First-principles data

[DFT-LDA] P21/c monoclinic HfO₂ with 3.12% La and 3.12% Y cation-site substitution and 1.56% compensating O-site vacancies, stress-free, Hf₃₀LaYO₆₃ SQS supercell, one configuration (remark: not checked against measurements): average ion-clamped dielectric constant ε∞ = 4.95